## ZrTiTa₂Mo₆ in No. 38
DFT (r2SCAN) results
lattice parameter along the a axis: 3.201 Å
b: 4.637 Å
lattice constant c: 22.43 Å
calculated density: 10.74 g/cm³
mean nearest-neighbour distance: 2.717 Å
distance from molybdenum to the closest atom in its first coordination shell: 2.650 Å

## V2NbC2 in C2/c
WC results
remark: doubtful: it includes the strain energy of another functional's geometry
formation enthalpy: -0.54 eV atom⁻¹

## BAl2PAs2 in I-4m2
r2SCAN+D3(BJ) results
volume per atom: 18.8 Å3/atom

## Mo₂GaC in No. 160
DFT (r2SCAN) results
lattice parameter along the a axis: 3.022 Å
lattice constant c: 19.93 Å
calculated density: 8.649 g/cm³
mean nearest-neighbour distance: 2.270 Å
expt.: Mo2GaC (P63/mmc): density = 8.79 g/cm³ (theoretical density from lattice parameters)

## MnSe (manganese selenide) in No. 119
MGGAC results
highest spin magnetic moment among all atomic sites: 4.449 μB

## CaNiC₂ in No. 38
DFT-PBEsol results
volume per atom: 12.2 Å3/atom

## In2Pd3Zn in P4/mmm
DFT-PBEsol results
electrical resistivity at 300 K: 11.4 micro-ohm cm

## ZrWMoN₂ in No. 9
vdW-DF-cx results
remark: doubtful: it includes the strain energy of another functional's geometry
formation enthalpy: -1.00 eV atom⁻¹

## Lu₂Si₂O₇ (lutetium pyrosilicate) in No. 227
MACE-MPA-0 (machine-learned potential) results
wavenumber of the lowest-lying optical phonon at the Brillouin zone centre (negative if imaginary): 33.08 1/cm

## Al₂Se₅ in No. 12, -2% uniaxial strain along [010]
HSE06+D3(BJ) results
remark: without LO-TO splitting
ω_max(Γ): 474 1/cm

## Zr6In3C2As in Cm
DFT-PBEsol results
K0: 111 GPa

## MgPtPd₂ in No. 123, +1% biaxial strain in the (001) plane
DFT (r2SCAN) results
strain along the (001) plane normal: -1.447 %

## Sn₂Ge₂PAs₃ in No. 5
DFT (r2SCAN) results
wavenumber of the lowest-lying optical phonon at the Brillouin zone centre (negative if imaginary): 40.53 1/cm

## InPbCrF6 in P3
hybrid DFT (HSE06) results
calculated bandgap: 3.28 eV

## TaV₃Pt₄ in No. 139
RPA@r2SCAN results
formation enthalpy: -0.63 eV atom⁻¹

## K₂CdBr₃Cl in No. 8
PBEsol+D3 results
remark: doubtful: it includes the strain energy of another functional's geometry
formation enthalpy: -1.61 eV atom⁻¹

## Au2CdSiSeTe3 in Cm
r2SCAN+rVV10+SOC results
conduction-band effective mass: 0.09 m₀

## CuIn in No. 191
DFT (r2SCAN) results
average DOS within approximately ±0.2 eV of the Fermi level: 0.316 states/eV per atom

## ordered In₀.₄Al₀.₆P in No. 119, at 1 GPa
PBE0 results
volume per atom: 22.1 Å3/atom

## BaCu₂Sn in No. 166
SevenNet-0 (machine-learned potential) results
Hill-averaged shear modulus GH: 17.24 GPa
Young's modulus E in the Hill approximation: 46.09 GPa
c11: 87.84 GPa
c12: 51.10 GPa
c13: 27.03 GPa
c33: 57.86 GPa

## RbLiCdO₂ in No. 12, +1% biaxial strain in the (001) plane
DFT (r2SCAN) results
wavenumber of the lowest-lying optical phonon at the Brillouin zone centre (negative if imaginary): 50.48 1/cm
mean clamped-ion dielectric constant: 3.543
long-wavelength index of refraction (isotropic average): 1.882

## ZrSnS₄ in No. 156, 1 + 1 superlattice
rev-vdW-DF2 results
volume per atom: 22.9 Å3/atom

## C54 titanium digermanide, +0.5% biaxial strain in the (001) plane
hybrid DFT (HSE06) results
calculated bandgap: 0.00 eV
expt.: unstrained TiGe2 (Fddd): band gap = 0 eV (metallic, no gap)

## NaLi₂MoF₆ in No. 148, -3% uniaxial strain along [0001]
TASK results
calculated bandgap: 3.86 eV

## Y₂Si₂Se₇ in No. 12
BEEF-vdW results
conduction-band effective mass: 0.32 m₀

## LiFe2SiP in I4mm
DFT (r2SCAN) results
formation enthalpy: -0.25 eV atom⁻¹

## TiF2Cl2 in P2/c, at 4.5 GPa
rVV10 results
remark: without LO-TO splitting
ω_max(Γ): 581 1/cm

## HfNiSi₂ in No. 129
DFT (r2SCAN) results
formation enthalpy: -0.62 eV atom⁻¹

## MgZnCd₅Te₇ in No. 8
DFT-PBEsol results
formation enthalpy: -0.44 eV atom⁻¹

## TaIr₂Cu in No. 123, on the lattice of TaCo2Cu
SCAN results
average DOS within approximately ±0.2 eV of the Fermi level: 0.135 states/eV per atom

## stannite Cu2MnSnSe4 in I-42m, +2% biaxial strain in the (001) plane
DFT-PBEsol results
average DOS within approximately ±0.2 eV of the Fermi level: 0.218 states/eV per atom
spin polarisation near the Fermi level: 10.62 %
highest spin magnetic moment among all atomic sites: 4.038 μB
strain energy: 3.564 meV/atom
mean in-plane stress (negative in compression): 1.242 GPa

## Zr₅Nb₃Pd₂ in No. 38
PET-MAD-S 1.6 (machine-learned potential) results
formation enthalpy: -0.11 eV atom⁻¹